compound & case & functional & remark & BE(Co 2p3/2) relative to the Fermi edge with single-line experimental calibration [eV] \\
\hline
clean (0001) surface of cobalt & surface Co atom (bonded to 9 Co, and to Cl and Ge of the adsorbate; 0.1 Å above the adsorbate-free surface's top heavy atom; one of 2 alike) beside reacted GeCl4 (split into Ge (on Co) and 4 × Cl (on Co)), adsorption density 1.19 nm⁻² & RPBE ΔSCF on r²SCAN+rVV10 geometries & its lab check passed, but had no case like this; its calibration, in a metal, may not carry over; other products may be lower; about the mean of a spin-split line & 778.10 \\
CoSi$_2$(111) (bare, Si-Co-Si termination) & surface Co atom (bonded to 7 Si, and to I of the adsorbate; 0.5 Å below the adsorbate-free surface's top heavy atom; one of 3 alike) beside intact adsorbed SiI4, adsorption density 0.91 nm⁻² & PBEsol ΔSCF on r²SCAN+rVV10 geometries & its lab check passed, but had no case like this; its calibration, in a metal, may not carry over; at best metastable, as a reacted form is lower & 778.34 \\